Compound  Symmetry  System  Theory  ΔV/V0 [%]
Ba3SrNb2O9  P63/mmc, #194  under an applied pressure of 6 GPa  GGA-PBE  -6.162
ScFe5  P6/mmm  at 6 GPa  GGA-PBE  -3.853
Ti2CO2  I-4m2, #119  under an applied pressure of 8 GPa  GGA-PBE  -17.14
Sc3InN4  R-3m, #166  under an applied pressure of 20 GPa  GGA-PBEsol  -7.864
Al4HfZrC5  R3m, #160  under an applied pressure of 6 GPa  LDA  -2.758
PbSn3S4  R-3m, #166  under an applied pressure of 1.5 GPa  GGA-PBE  -2.618
WTiSeTe3  P3m1, #156  under an applied pressure of 2 GPa  rev-vdW-DF2  -5.383
tetragonal caesium superoxide  I4/mmm, #139  under an applied pressure of 1.5 GPa  GGA-PBE  -6.797
HgSiN2  P3m1, #156  under an applied pressure of 10 GPa  GGA-PBE  -6.159
CdHgSTe  P4/mmm, #123  under an applied pressure of 3 GPa  GGA-PBEsol  -3.957
GeBi3SbTe7  P3m1  at 1 GPa  rev-vdW-DF2  -2.678
tetragonal strontium tungsten oxide  -  under an applied pressure of 5 GPa  GGA-PBEsol  -5.909